With DFT (PBEsol), we obtain for a neutral S vacancy in RbEuS2O8 in C2/c (48-atom cell, from the pure elements) an E_form of 9.33 eV.
With DFT (PBEsol), we obtain for the (100) surface of LaAu2GaSn in P4/nmm (6.8 Å film) a vacuum work function of 4.01 eV.
With DFT (PBEsol), we obtain for Hf2PtAu in P21/m, #11 a formation enthalpy of -0.81 eV atom⁻¹.
Calculations on a (100) slab of Ti2ZnSn in I4/mmm, #139 (8.0 Å thick film) with DFT (PBEsol) yield a surface energy σ of 1.57 J m-2.
Calculations on the (11-20) surface of BaSrAu4 in P6/mmm (4.8 Å film) with hybrid DFT (HSE06) (remark: doubtful) yield a vacuum work function of 4.14 eV.
Calculations on ScTiRu6B in F-43m, #216 with DFT (r2SCAN) yield a calculated E_gap of 0.00 eV.
With r2SCAN+SOC, we obtain for a neutral vacancy on the Se sublattice in ordered HgS0.25Se0.5Te0.25 in I-42m, #121 (32-atom simulation cell, with respect to the elemental phases) (remark: doubtful: it includes the strain energy of another functional's geometry) an E_form of 1.48 eV.
With DFT (r2SCAN), we obtain for I substituting for Te in Sr2TeH2 in I4/mmm (1 in 9) a lattice parameter along the a axis of 4.176 angstrom, a cell length c of 13.06 angstrom, an average nearest-neighbor distance at the 8-coordinate dopant site of 3.578 angstrom and a ΔV/V (per-atom volumes) of 0.521 %.